{"formula": "bare TiN(100) versus amorphous SiO2 with 4.1 OH per nm²", "case": "initial uptake of RuO4 after the inhibitor ethanol (100 Pa; a full layer wherever it stays), precursor at 10 Pa", "xc": "transition-state theory on r2SCAN+rVV10 (no better than guessing on published processes)", "remark": "this method missed its lab check on sticking probabilities; first steps on ideal surfaces, not a film's selectivity; one patch of a glass that a learned potential made; the limits are for a further step that takes 1 s or no time; the slab has a lower form; this approach missed its lab check on selectivity; uptake on TiN(100) is rough", "lower limit of the base-10 logarithm of the rate of uptake on TiN(100) relative to that on SiO2 at 150 °C": 11.3, "lower limit of the base-10 logarithm of the rate of uptake on TiN(100) relative to that on SiO2 at 250 °C": 10.0, "lower limit of the base-10 logarithm of the rate of uptake on TiN(100) relative to that on SiO2 at 350 °C": 9.1, "upper-bound log10 uptake-rate ratio TiN(100)/SiO2 at 150 °C": 23.4, "upper-bound log10 uptake-rate ratio TiN(100)/SiO2 at 250 °C": 22.0, "upper-bound log10 uptake-rate ratio TiN(100)/SiO2 at 350 °C": 21.1}